Calculated properties

Task: estimate the r2SCAN, corrected for spin-orbit coupling result for eta′-Sn₅Cu₆.
Answer: energy of formation 0.02 eV/atom
In experiments on Sn5Cu6 (C2/c), the formation enthalpy is -77.4 kJ/mol (η', 298 K).